Computed values

Al4As3P (space group Amm2), (001) biaxial strain, ε∥ = +2.25%, ε⊥ = 0 by HSE -> calculated minimum vertical band gap 2.068 eV